single-layer SnTe with the SnS-type structure (at +4% biaxial strain, uniform polarization reversal at fixed lattice, s is the path length over all atoms) was studied in r²SCAN+rVV10 (remark: not checked against measurements), where its total energy at path coordinate s = 0.11 Å referenced to the starting point equals 8.7 meV per 4-atom cell, its total energy at path coordinate s = 0.24 Å referenced to the starting point equals 27.7 meV per 4-atom cell, its total energy at path coordinate s = 0.39 Å referenced to the starting point equals 37.5 meV per 4-atom cell, its total energy at path coordinate s = 0.47 Å referenced to the starting point equals 36.3 meV per 4-atom cell and its total energy at path coordinate s = 0.58 Å referenced to the starting point equals 33.8 meV per 4-atom cell.
Within r²SCAN+rVV10, single-layer SnSe with the SnS-type structure (at +4% strain along the zigzag axis with the other axis held, uniform polarization reversal at fixed lattice, s is the path length over all atoms) (remark: not checked against measurements) is found to have a total energy at path coordinate s = 0.11 Å referenced to the starting point of 9.8 meV per 4-atom cell, a total energy at path coordinate s = 0.24 Å referenced to the starting point of 31.4 meV per 4-atom cell, a total energy at path coordinate s = 0.34 Å referenced to the starting point of 42.9 meV per 4-atom cell, a total energy at path coordinate s = 0.47 Å referenced to the starting point of 45.4 meV per 4-atom cell and a total energy at path coordinate s = 0.56 Å referenced to the starting point of 44.3 meV per 4-atom cell.